AlInNa₂Te₄ (101) surface (I-4) | DFT-r2SCAN | E_surf: 0.29 J/m2
ordered In₀.₅Al₀.₅Sb (P-4m2) | DFT-HSE06 | calculated VBM–CBM gap: 1.20 eV
SnGaZnSb₃ (Imm2) | DFT-r2SCAN | mean atomic volume: 30.7 Å³ per atom
half-Heusler MgPtSb (F-43m) | DFT-r2SCAN | calculated VBM–CBM gap: 0.00 eV
ZnCu₂SiTe₂S₂ (Fmm2), temperature: 300 | Boltzmann equation in r2SCAN | Tr(κL)/3 at 300 K from DFT (r2SCAN) and the Boltzmann transport equation: 4.88 W/(m K) | lattice thermal conductivity along the least conductive direction at 300 K (r2SCAN): 4.33 W/(m K) | ratio of the largest to the smallest principal lattice thermal conductivity at 300 K calculated with r2SCAN: 1.26 | mean fractional phonon linewidth ⟨Γ/ω⟩ at T = 300 K from r²SCAN: 2.8 % | fractional contribution of intermode tunnelling to κph at T = 300 K from the phonon Boltzmann equation in r2SCAN: 1.81 %
RbHg2In4 (Cmmm) | r2SCAN+rVV10 | shear modulus of elasticity: 10 GPa | modulus of elasticity in tension: 28 GPa
scheelite-type AgTcO4 (I41/a) | r2SCAN, of the electrons alone, at long wavelengths | n_max − n_min: 0.042 | refractive index: 2.263
Cu2ZrTe3 (C2/m), wavelength: 633, thickness: 10 | DFT-PBEsol (remark: only rough, in a semimetal) | intermediate-to-maximum principal plasma frequency ratio: 0.35